First-principles data

According to r2SCAN + SOC, trigonal yttrium magnesium cobalt germanide (YMgCo₂Ge₂) in P-3m1 has an orbital moments (spins along c, Y) of -0.008 μB, an orbital moments (spins along c, Co) of 0.043 μB and an orbital moments (spins along a, Y) of -0.013 μB.
At the r2SCAN + SOC level, tetragonal intermetallic TaCrPd₆ in P4/mmm shows an orbital moments (spins along c, Cr) of 0.020 μB and an orbital moments (spins along a, Cr) of 0.014 μB.
At the r2SCAN + SOC level, trigonal strontium rhodium ruthenium oxide (SrRhRuO₆) in P312 shows an orbital moments (spins along c, Ru) of -0.028 μB and an orbital moments (spins along [1 −1 0], Ru) of -0.026 μB.
At the r2SCAN + SOC level, CoMn2Ti2S8 in C2/m shows an orbital moments (spins along [−0.39 0 1], Co) of 0.063 μB, an orbital moments (spins along [−0.39 0 1], Mn) of 0.004 μB and an orbital moments (spins along b, Mn) of 0.004 μB.
According to r2SCAN + SOC, tetragonal intermetallic Mn₂Pt₉Sn in P4/mmm has an orbital moments (spins along c, Mn) of 0.024 μB, an orbital moments (spins along c, Sn) of -0.004 μB, an orbital moments (spins along [110], Mn) of 0.025 μB and an orbital moments (spins along [110], Sn) of 0.000 μB.
At the r2SCAN + SOC level, orthorhombic manganese tungsten germanide (Mn₂WGe) in Pmmm shows an orbital moments (spins along a, Mn) of 0.050 μB.
At the r2SCAN + SOC level, monoclinic rubidium chromium tin telluride (RbCrSnTe₃) in P2₁/m shows an orbital moments (spins along [1 0 0.44], Cr) of 0.025 μB.
According to r2SCAN + SOC, tetragonal chromium ruthenium silicide (CrRu₃Si₂) in P4/mmm has an orbital moments (spins along c, Cr) of -0.003 μB and an orbital moments (spins along a, Cr) of -0.016 μB.